Simulation summary

Q: What does PBEsol on r2SCAN geometries give for Cu-site Pd at the (111) ISF in copper in Fm-3m, cubic (remark: not checked against measurements)?
A: The E_seg at the site nearest the fault plane, negative for binding is 0.006 eV and the E_seg at the most stable site near the fault, negative for binding is -0.004 eV.

Task: estimate the DFT (r2SCAN) result for an extra Mo atom in amorphous SiOCN with 11% H (mean over cells' lowest sites) (remark: not checked against measurements; the glass is a bond-switching model; inside a band).
Answer: (+3/+2) charge transition level above the VBM -0.26 eV

Q: What does r2SCAN+rVV10 give for Ta_4 cluster on the clean GaN(10-10) surface (most stable isomer not lying flat on the surface)?
A: The shortest Ta-Ta internuclear distance in the cluster is 2.42 Å, the distance to the nearest surface N atom is 2.05 Å, the net Bader charge of the cluster is 1.40 e, the sum of the Hirshfeld spin moments of the cluster atoms is 1.8 μ_B and the cluster–substrate binding energy excluding the relaxation of the detached cluster (positive = bound) is 8.47 eV.

Q: What does RPBE//rev-vdW-DF2 give for the bond scission of adsorbed CH₂CH that gives C₂H₂* and H* on cobalt (0001) (remark: not checked against measurements)?
A: The ΔrE for separately adsorbed species is -0.64 eV.

Q: What does r2SCAN+rVV10 give for Hf,C-codoped wurtzite Al₀.₇₅Sc₀.₂₅N with 8.33% of the cation sites occupied by Hf and 8.33% of the anion sites by C (σ = 0, Al₃₂Sc₁₂Hf₄C₄N₄₄ SQS (one configuration), lowest path found for P reversal of 48 f.u., no constraint on the path) (remark: not checked against measurements)?
A: The polarization switching barrier is 62.0 meV per formula unit.

Q: What does hybrid DFT (HSE06) give for a Hf–vacancy defect pair (Hf_Si–V_O) in low quartz (silica) (total magnetic moment 0 μB for q = 0 and 1 μB for q = -1) (remark: the same atoms are lower as another defect; such barriers missed their lab check, and real ones can be far lower)?
A: The Eb,n (classical, CC diagram, q = 0 before capture) is 0.02 eV and the electron capture barrier from Marcus theory (initial charge state 0) is 0.02 eV.

Q: What does PBE0-D3(BJ)//ωB97X-D3(BJ) give for gaseous WO(OH)⁺ (triplet, cation of: hydroxooxotungsten) (remark: the singlet is spin-contaminated, so the true gap is probably about twice this)?
A: The electronic energy of the singlet state with respect to the triplet state is 0.25 eV.

Task: estimate the TASK result for hydrogen at an interstitial site near the junction of monoclinic-phase HfO₂(001) and amorphous SiO₂ (amorphous SiO₂ layer, 6.3 Å away from interface 1, bonded to 1 oxygen when the charge is +1 and to 1 silicon when it is -1) (remark: one site in one model; shallow levels aren't counted; its depth differs with its charge).
Answer: favored charge state at EF = EV of monoclinic HfO₂ 1 e and lowest-energy charge state with EF at the CBM of monoclinic HfO₂ -1 e

Q: What does DFT (r2SCAN) give for O-deficient site (V_O) with added N close to the a-HfO₂/a-InGa₃Zn₂O₈ interface (within non-crystalline HfO₂, 0.1 Å from interface no. 2) (remark: one site in one model; not checked against measurements)?
A: The binding energy of N relative to a free N atom (positive if bound), charge state 0 before and after binding is 3.99 eV.

Q: What does transition-state theory on ωB97M-V//r2SCAN+rVV10 give for (cyclopentadienyl)tris(dimethylamido)hafnium adsorbed on a full inhibitor layer of CF3COOH (bound by CF3COOH + NH2* → C2O2F3* + NH3; 3.4 per nm²), less one molecule per cell, on amorphous Si3N4 with 4.3 NH2 and 4.3 NH per nm² (1.16 nm² cell, gas at 10 Pa) (remark: not checked against measurements; one patch of a glass that a learned potential made; the slab has a lower form; with estimated vibrations)?
A: The log10(equilibrium coverage) of the molecularly adsorbed species at 250 °C, as a fraction of sites and with reactions neglected is -5.4.

Q: What does DFT (r2SCAN) give for interstitial H next to interstitial O in monoclinic HfO2 in P21/c (charge +1, at a 3-fold site of O, C1 symmetry, atom: the defect's H, with 1 O and 1 Hf as neighbours)?
A: The O–H–Hf bond angle is 67 deg, the H...O separation to the closest acceptor toward which the O-H bond is directed is 1.88 Å, the oxygen–oxygen distance from the donor to the closest acceptor that its O–H bond points towards is 2.54 Å and the θ(O-H...O) to the closest acceptor in front of the O-H bond is 122 deg.

Task: estimate the DFT (PBEsol) result for wurtzite ZnO with Mg on 50% of the cation sites, with the dopants filling adjacent basal planes in turn (stress-free, Zn24Mg24O48 cell) (remark: the same calculation in HSE06 missed its lab check).
Answer: calculated bandgap (counting any defect levels) 1.6 eV

Q: What does binary-encounter-Bethe (BEB) theory on Hartree-Fock orbitals with an ωB97M-V threshold give for gaseous ZrCl2(NEt2) (name: dichloro(diethylamido)zirconium) (remark: not checked against measurements; Hartree-Fock's electronic state may differ from DFT's)?
A: The total electron-impact ionization cross section at 8 eV is 0.197 Å², the total electron-impact ionization cross section at 10 eV is 0.531 Å², the total electron-impact ionization cross section at 12 eV is 1.02 Å², the total electron-impact ionization cross section at 15 eV is 3.22 Å², the total electron-impact ionization cross section at 20 eV is 8.37 Å² and the total electron-impact ionization cross section at 30 eV is 15.6 Å².

Q: What does PBE0-D3(BJ)//ωB97X-D3(BJ) give for gaseous W(OH)3 (name: trihydroxotungsten) (remark: a ground state's spin is unsure)?
A: The electronic energy of the doublet relative to the quartet is 0.20 eV.

Q: What does RPBE//rev-vdW-DF2 give for the surface reaction Al(CH₃)Br* → Al(CH₃)* + Br* on the Al-terminated γ-TiAl(110) surface?
A: The activation energy from the adsorbed reactant is 0.09 eV.

Q: What does ωB97X-D3(BJ) give for gaseous SiCl3(NEt2)⁻ (doublet, anion of: trichloro(diethylamino)silane)?
A: The minimum center–ligand bond length r(Si–Cl) is 2.140 Å, the longest Si–Cl distance from the central atom to a ligand is 2.297 Å, the internuclear separation R(Si–N) is 1.737 Å, the smallest chlorine–silicon–chlorine angle is 95 deg, the largest ∠Cl–Si–Cl is 155 deg and the smallest Cl–Si–N bond angle is 99 deg.

Q: What does harmonic transition-state theory on optB88-vdW//rev-vdW-DF2 give for SiClF₂_ad → SiClF_ad + F_ad on δ-Ni₂Si (100) (Ni-terminated, axes b < a < c) (remark: the same calculation in rev-vdW-DF2 missed its lab check on barriers)?
A: The log10 of the forward rate constant in s⁻¹ at 200 °C is 1.8, the log10 of the forward rate constant in s⁻¹ at 300 °C is 3.7, the log10 of the forward rate constant in s⁻¹ at 400 °C is 5.1 and the log10 of the reverse reaction rate per site in s⁻¹ at unit coverages and 300 °C is 10.5.

Task: estimate the DD-RSH-CAM result for As in an interstitial position (Asᵢ) in anosovite-type tantalum(V) nitride (remark: a lower state may be missing; a charge may not be stable; this method missed its lab check).
Answer: (+1/-1) charge transition level above the VBM 2.20 eV and (+1/-1) charge transition level below the CBM 0.10 eV

Task: estimate the DFT (PBEsol) result for rutile-phase TiO₂ containing 2 Al in place of Ti and 1 vacant O site per 24 formula units (most stable ordering identified (Cm), optimized at zero stress) (remark: not checked against measurements).
Answer: ω_min of the optical phonons at Γ (71-atom cell, nonanalytic term excluded) 20 cm⁻¹ and highest Γ-point optical phonon frequency (71-atom cell, without LO-TO splitting) 885 cm⁻¹

Task: estimate the ωB97X-D3(BJ) result for the homogeneous gas reaction in which CuI oxidatively adds HCl to afford CuHClI.
Answer: entropy of activation at 298 K and 1 bar relative to the separated reactants on the triplet path -101.4 J/(mol K) and ΔZPVE from separated reactants to the transition state on the triplet PES -5.6 kJ/mol

Task: estimate the transition-state theory on PBE0-D3(BJ) result for the gas-phase reaction AlMe2(OiPr) + HF → AlMe2F + iPrOH (remark: not checked against measurements; the reactants first form a complex; the barrier from the reactants' complex may be much higher; at the collision or kT/h limit).
Answer: log10 of the pseudo-first-order rate coefficient (s⁻¹) at 200 °C under 100 Pa of the co-reactant 7.0

Q: What does optB88-vdW//r2SCAN+rVV10 give for H2O adsorbed on a full inhibitor layer of acetic acid (bound by AcOH → C2H3O* + O* + ½ H2; 3.9 per nm²) on bare Mo(110) (1.54 nm² cell) (remark: r2SCAN+rVV10 missed its lab check on layers' densities and losses)?
A: The energy change on adsorption of the intact molecule (negative if bound) is -0.49 eV.

Q: What does RPBE//rev-vdW-DF2 give for the bond scission of adsorbed CH₃CHCH₂ that gives CH₃CHCH* and H* on ruthenium (10-15) (remark: not checked against measurements)?
A: The ΔrE for separately adsorbed species is 0.34 eV.

Q: What does HSE06 + transition-state theory with a kT/h prefactor give for a-HfO₂/a-In₂O₃ interface with a nearby oxygen vacancy (0.7 Å into the amorphous HfO2 from interface 2, total charge +1, reaction: H in the O vacancy → the vacancy + H on a nearby anion) (remark: one path at one site in one model; may include a change elsewhere in the stack; not checked against measurements)?
A: The decadic logarithm of the forward rate constant in 1/s, corrected for zero-point energy, at 125 °C is -10.3 and the decadic logarithm of the forward rate constant in 1/s, corrected for zero-point energy, at 400 °C is -0.6.

Task: estimate the hybrid DFT (HSE06) result for an O vacancy with added F near the interface of SiO2 on Si0.75Ge0.25(001) strained to Si (within non-crystalline SiO₂, 1.8 Å from interface no. 1) (remark: one site in one model; shallow levels aren't counted; its depth differs with its charge).
Answer: stable charge state q at EF = EV (Si₀.₇₅Ge₀.₂₅) 1 e and stable charge state for the Fermi level at the Si₀.₇₅Ge₀.₂₅ conduction band minimum -1 e

Q: What does HSE06 on r2SCAN geometries give for an O atom (bonded to 1 In and 2 Ga at 1.86 to 2.14 Å) in amorphous oxide of In and Ga in the atomic ratio 3:1 (undefected host, quenched structure no. 1) (remark: such values missed their lab check; a learned potential made the glass)?
A: The ¹⁷O quadrupolar coupling constant C_Q is 4.72 MHz.

Q: What does binary-encounter-Bethe (BEB) theory on Hartree-Fock orbitals with an ωB97M-V threshold give for gaseous RuI(CO) (name: carbonyliodoruthenium) (remark: not checked against measurements; Hartree-Fock's electronic state may differ from DFT's; a ground state's spin is unsure)?
A: The total electron-impact ionization cross section at 10 eV is 0.659 Å², the total electron-impact ionization cross section at 12 eV is 2.00 Å², the total electron-impact ionization cross section at 15 eV is 4.04 Å², the total electron-impact ionization cross section at 20 eV is 6.80 Å², the total electron-impact ionization cross section at 30 eV is 10.4 Å² and the total electron-impact ionization cross section at 50 eV is 12.7 Å².

Task: estimate the scalar-relativistic CCSD(T) result for an isolated pair of neutral Li and Hg atoms (lowest electronic state found, relative to the separate atoms) (remark: not checked against measurements).
Answer: energy relative to the separated atoms at R = 2.2 Å 0.506 eV, energy relative to the separated atoms at R = 2.4 Å 0.176 eV and energy relative to the separated atoms at R = 2.6 Å 0.019 eV

Task: estimate the LAK on r2SCAN geometries result for an O atom (bonded to 2 In, 1 Ga and 1 Zn; 3.92 Å from the defect) at an O vacancy (charge +2; the missing O was bonded to 2 In and 1 Zn; nearest metals In at 2.5 Å, In at 2.5 Å, Zn at 2.6 Å, Ga at 2.7 Å and Ga at 3.4 Å) in amorphous indium gallium zinc oxide with an atomic ratio of In:Ga:Zn = 2:1:1 (remark: such values missed their lab check; a learned potential made the glass).
Answer: ¹⁷O quadrupolar coupling constant C_Q -1.33 MHz

Q: What does rev-vdW-DF2 give for the band of the Si-N stretch of N bonded to two C and Si (mixed with the motion of the slab's own bonds; symmetric N-C stretch of CH3 bonded to N; one mode per cell) at the reacting site after the step SiMe3(NMe2) → SiMe3* + NMe2* on pristine Si(100) in the p(2×2) asymmetric-dimer structure (in-plane cell area of 1.2 nm²) (remark: the product may have lower forms)?
A: The harmonic frequency ω is 647 cm⁻¹.

Task: estimate the ωB97X-D3(BJ) result for gaseous BrF4⁻ (singlet, anion of: bromine tetrafluoride).
Answer: Br partial atomic charge (Hirshfeld) 0.42 e and Hirshfeld net atomic charge on each fluorine -0.35 e

Task: estimate the rev-vdW-DF2 result for Mg-substituted Al₃Ta(110) (Al-terminated, one Al → Mg, site depth 1.1 Å).
Answer: height of Mg relative to the top atomic plane of the clean surface -1.03 Å, Mg off-centering distance 0.02 Å, distance from the magnesium atom to its nearest aluminum neighbor 2.76 Å, distance from the magnesium atom to its nearest tantalum neighbor 2.79 Å, Bader charge on Mg 1.41 e and greatest distance moved by a host atom 0.07 Å